DFT results

formula, symmetry, functional, shear modulus (Hill average) [GPa], Young's modulus (Hill average) [GPa], elastic constant C11 [GPa], elastic constant C12 [GPa], elastic constant C13 [GPa], elastic constant C33 [GPa]
AlIn₄AuTe₈, P-42m, PET-OMAD-S (machine-learned potential), 13.80, 35.22, 38.56, 19.31, 21.17, 35.60